First-principles data

An O atom (bonded to 3 Ga; 3.96 Å from the defect) at interstitial H (charge -1; as a hydroxyl; nearest metals Ga at 2.6 Å, Ga at 2.6 Å, Zn at 3.1 Å, Zn at 3.1 Å and Zn at 3.2 Å) in amorphous InGaZnO4 (cooled at 3 K/ps) was studied in LAK on r²SCAN geometries (remark: such values missed their lab check; a learned potential made the glass; metals trap two of the electrons, and in HSE06 such forms are almost never as stable as charge +1; includes a lasting rearrangement of the glass), where its nuclear quadrupole coupling constant C_Q of ¹⁷O equals 5.85 MHz.